Computed values

Calculations on HF with trifluoroacetic acid, 250 °C, 10000 Pa with B3LYP-D3(BJ) (remark: the pressure is the additive's, beside 1,000 Pa of HF) yield a helper saddle energy (nitride) of -0.45 eV and an additive-assisted transition-state energy on oxide of 0.26 eV.